Calculated properties

| compound | case | method | remark | result |
|---|---|---|---|---|
| SiN* dissociation to N* and Si* on the Al-terminated RuAl(100) surface | - | RPBE//rev-vdW-DF2 | not checked against measurements | reaction energy at infinite separation of the adsorbed species 0.01 eV |
| dissociation of adsorbed CN into C* and N* on Co(0001) | - | rev-vdW-DF2 | not checked against measurements | reaction energy at infinite separation of the adsorbed species 0.22 eV |
| breakdown of CH2OH already adsorbed on Al/Ni-terminated NiAl(110) into CH2* and OH* | - | RPBE//rev-vdW-DF2 | not checked against measurements | reaction energy at infinite separation of the adsorbed species -0.34 eV |
| H-transfer step from adsorbed CH3C(CH2)CC(CH2)CH3 to the Ru(10-11) surface, CH3C(CH2)CC(CH2)CH3* → CH3C(CH)CC(CH2)CH3* + H* | - | RPBE//rev-vdW-DF2 | not checked against measurements | reaction energy at infinite separation of the adsorbed species -0.45 eV |
| surface step SiO(ads) → O(ads) + Si(ads) on CoSi2(111) with Si termination | - | r2SCAN+rVV10//rev-vdW-DF2 | not checked against measurements | reaction energy at infinite separation of the adsorbed species 0.66 eV |
| amorphous organosilicate dielectric (SiCOH) averaging 0.67 methyl groups per silicon atom (simulated as Si27C18O45H54) | reaction Si-O + CH3OH → Si-OCH3 + H-O of one molecule with one Si-O bond, lowest found in a search over such bonds | PBE0-D3(BJ) on r2SCAN+rVV10 geometries | the same calculation in r2SCAN+rVV10 missed its lab check on reaction energies; the glass is a bond-switching model | reaction energy relative to the gas-phase molecule and the pristine glass (negative = exothermic) -0.51 eV |
| the reaction SiBrN(CH3)2* → N(CH3)2* + SiBr* on Si-terminated tetragonal MoSi2(112) | - | RPBE//rev-vdW-DF2 | not checked against measurements; the surface itself rearranges | reaction energy at infinite separation of the adsorbed species -0.26 eV |
| the reaction NH* → H* + N* on Ni-terminated δ-Ni2Si(100) (axes b < a < c) | - | optB88-vdW//rev-vdW-DF2 | not checked against measurements | reaction energy at infinite separation of the adsorbed species 0.64 eV |
| formation of CH3CCH* and an adsorbed hydrogen atom from CH3CCH2* on silicon-terminated C49-type TiSi2(021) (Miller indices for a < c < b) | - | r2SCAN+rVV10//rev-vdW-DF2 | not checked against measurements | reaction energy at infinite separation of the adsorbed species -0.15 eV |
| a-Ta2O5 (4.7 OH/nm²) | reaction [C4H9S]* + MoO2Cl2 → Cl* + [C4H9S]MoO2Cl at a full inhibitor layer of butanethiol (bound by BuSH + OH* → C4H9S* + H2O; 3.1 per nm²), 1.27 nm² cell | r2SCAN+rVV10 | not checked against measurements; one patch of a glass that a learned potential made; the slab has a lower form | reaction energy from the separated reactants to the adsorbed products -1.17 eV; ΔE_rxn (separated reactants → separated products) -0.01 eV |
| InF3(01-12) | ligand transfer F* + AlCl(CH3)2 → Cl* + AlF(CH3)2, which hands Cl to a top In atom (originally bonded to 6 F), 1.17 nm² cell | RPBE//r2SCAN+rVV10 | not checked against measurements; other bonds change too | ΔE_rxn (separated reactants → separated products) -0.07 eV; reaction energy before product desorption, relative to the separated reactants -1.54 eV; desorption energy (E_des) of the gas-phase product 1.47 eV |
| the reaction CH3C(O)CHC(CH2)O* → CH3CCHC(CH2)O* + O* on Al-terminated θ-CuAl2(001) | - | rev-vdW-DF2 | not checked against measurements | reaction energy at infinite separation of the adsorbed species -1.12 eV |
| O-precovered Mo(110) (0.5 ML, 3-fold hollows, 2×1 overlayer) | reaction HfCl4 → HfCl3* + Cl* (dissociative adsorption), 1.12 nm² cell | RPBE//r2SCAN+rVV10 | not checked against measurements; other bonds change too | product energy referenced to the separated reactants -0.23 eV |
| aminated (001) facet of monoclinic HfO2 with bridge sites occupied by NH2 at 3.8 groups/nm² and OH at 3.8 groups/nm² | reaction aniline → NHPh* + H* (by N-H scission), 1.06 nm² cell | optB88-vdW//r2SCAN+rVV10 | not checked against measurements; the slab has a lower form | reaction energy from the separated reactants to the adsorbed products -0.48 eV |
| the reaction Mo(N(CH3)2)3* → Mo(N(CH3)2)2* + N(CH3)2* on Mo/N-terminated β-Mo2N(001) | - | r2SCAN+rVV10//rev-vdW-DF2 | this method puts whole depositions too far uphill | reaction energy at infinite separation of the adsorbed species 0.04 eV |
| amorphous MoO3 with 4.1 OH per nm² (a model of molybdenum's native oxide) | reaction O-H* + Hf(NMe2)4 → O-Hf(NMe2)3* + HNMe2 (Hf(NMe2)4 = tetrakis(dimethylamido)hafnium) at a full inhibitor layer of acetic acid (bound by AcOH + OH* → C2H3O2* + H2O; 4.1 per nm²), less one molecule per cell,, 1.46 nm² cell | r2SCAN+rVV10 | not checked against measurements; a structure isn't fully relaxed; one patch of a glass that a learned potential made; the reference layer relaxed to a lower form | reaction energy from the separated reactants to the adsorbed products -2.95 eV; ΔE_rxn (separated reactants → separated products) -1.98 eV |
| a-InGaZnO4 with 6.9 OH/nm² | reaction O-H* + O-SiH3* → (O)2SiH2* + H2 (later ligand exchange; following O-H* + SiH3(NiPr2) → O-SiH3* + HNiPr2; the grafted Si is bonded to one O of the surface), 1.16 nm² cell | rev-vdW-DF2//r2SCAN+rVV10 | not checked against measurements; may be largely strain; one patch of a glass that a learned potential made | ΔE to the non-interacting products (reaction energy) -0.65 eV; reaction energy ΔE before by-product desorption, products adsorbed -0.72 eV; E_des of the gaseous product 0.07 eV |
| a-Al2O3 (7.2 OH/nm²) | reaction O-H* + Hf(NMe2)4 → O-Hf(NMe2)3* + HNMe2 (Hf(NMe2)4 = tetrakis(dimethylamido)hafnium) at a full inhibitor layer of acetylacetone (enol) (bound by Hacac + OH* → C5H7O2* + H2O; 3.6 per nm²), 1.11 nm² cell | ωB97M-V//r2SCAN+rVV10 | not checked against measurements; one patch of a glass that a learned potential made; the slab has a lower form | ΔE_rxn (separated reactants → separated products) -0.12 eV |
| the reaction RhH(PF3)3* → Rh(PF3)3* + H* on Al/Rh-terminated RhAl(110) | - | r2SCAN+rVV10//rev-vdW-DF2 | this method puts whole depositions too far uphill | reaction energy at infinite separation of the adsorbed species -0.22 eV |
| methylated amorphous SiO2 (a model of SiOCH), with 2.8 Si-CH3 and 1.4 OH per nm², carrying the product of O-H* + Ru(EtCp)(dmpd) → O-Ru(EtCp)* + Hdmpd | reaction Ru(EtCp)* + H2 → RuH* + EtCpH, 1.45 nm² cell | r2SCAN+rVV10 | not checked against measurements; a structure isn't fully relaxed; one patch of a glass that a learned potential made; the precursor's own reaction is doubtful; the slab may have a lower form | ΔE_rxn (separated reactants → separated products) 3.70 eV |
| bare W(110) | reaction [C6H13S]* + Mo(CO)6 → [C6H13S]Mo(CO)5* + CO at a full inhibitor layer of hexanethiol (bound by HexSH → C6H13S* + ½ H2; 6.1 per nm²), 1.48 nm² cell | optB88-vdW//r2SCAN+rVV10 | not checked against measurements | reaction energy from the separated reactants to the adsorbed products 2.47 eV |
| bare NiSi(010), in the setting Pnma, whose b is the shortest axis | reaction Ru(tmm)(CO)3 → Ru(tmm)(CO)2* + CO* (Ru(tmm)(CO)3 = tricarbonyl(trimethylenemethane)ruthenium) at a full inhibitor layer of aniline (bound by aniline → C6H6N* + H*; 2.7 per nm²), 1.13 nm² cell | rev-vdW-DF2//r2SCAN+rVV10 | not checked against measurements; the slab has a lower form | reaction energy from the separated reactants to the adsorbed products 0.44 eV |
| amorphous WO3 with 4.1 OH per nm² (a model of tungsten's native oxide) | reaction BuSH → SBu* + H* (by S-H scission; BuSH = butanethiol), 1.46 nm² cell | ωB97M-V//r2SCAN+rVV10 | not checked against measurements; one patch of a glass that a learned potential made | reaction energy from the separated reactants to the adsorbed products -0.31 eV |
| H-transfer step from adsorbed CH2COH to the Ir(111) surface, CH2COH* → CH2CO* + H* | - | optB88-vdW//rev-vdW-DF2 | not checked against measurements | reaction energy at infinite separation of the adsorbed species -0.04 eV |
| a-Si3N4 surface bearing 4.3 NH2 groups and 4.3 NH groups per nm² | reaction [C2F3O2]* + HfCp(NMe2)3 → NMe2* + [C2F3O2]Hf(C5H5)(NMe2)2 (HfCp(NMe2)3 = (cyclopentadienyl)tris(dimethylamido)hafnium) at a full inhibitor layer of CF3COOH (bound by CF3COOH + NH2* → C2O2F3* + NH3; 3.4 per nm²), 1.16 nm² cell | r2SCAN+rVV10 | not checked against measurements; its edge-sharing tetrahedra may be unusually reactive; one patch of a glass that a learned potential made; the slab has a lower form | reaction energy from the separated reactants to the adsorbed products -1.39 eV; ΔE_rxn (separated reactants → separated products) -0.86 eV |
| bare (100) face of TiN | reaction InCp → In* + C5H5* (InCp = (cyclopentadienyl)indium), 1.16 nm² cell | optB88-vdW//r2SCAN+rVV10 | not checked against measurements | reaction energy from the separated reactants to the adsorbed products -1.15 eV |
| bare Si(100), with buckled dimers (p(2×2)) | reaction Si3H8 → Si2H5* + SiH3*, 1.18 nm² cell | optB88-vdW//r2SCAN+rVV10 | not checked against measurements | reaction energy from the separated reactants to the adsorbed products -2.48 eV |
| the reaction SiClOC(CH3)(CHC(CH3)(O))* → SiOC(CH3)(CHC(CH3)(O))* + Cl* on Co/Si-terminated CoSi(100) | - | RPBE//rev-vdW-DF2 | not checked against measurements | reaction energy at infinite separation of the adsorbed species 0.12 eV |
| reaction Ti(CH3CH(CH3)O)2* → Ti(CH3CH(CH3)O)* + CH3CH(CH3)O* on Al-terminated Al3Ti(110) | - | r2SCAN+rVV10//rev-vdW-DF2 | this method puts whole depositions too far uphill; may include the slab's own magnetism | reaction energy at infinite separation of the adsorbed species 0.72 eV |
| otherwise clean Si(001)-2×1 | reaction F* + H* → HF(g) (recombinative desorption) at the two atoms of one dimer (Si-F and Ge-H), 2.36 nm² cell | HSE06-D3(BJ)//r2SCAN+rVV10 | not checked against measurements | E(separated products) − E(initial state) 2.46 eV; reaction energy (to the adsorbed products, before desorption) 2.23 eV; desorption energy E_des of the gaseous product 0.23 eV |
| reaction Ta(N(CH3)2)5* + H* → Ta(N(CH3)2)4* + HN(CH3)2* on Si-terminated TaSi2(10-12) | - | rev-vdW-DF2 | this method puts whole depositions too far uphill | reaction energy at infinite separation of the adsorbed species -1.60 eV |
| surface reaction Al(CH3)2Cl2* → Al(CH3)2Cl* + Cl* on the Al-terminated γ-TiAl(110) surface | - | rev-vdW-DF2 | this method puts whole depositions too far uphill | reaction energy at infinite separation of the adsorbed species -0.02 eV |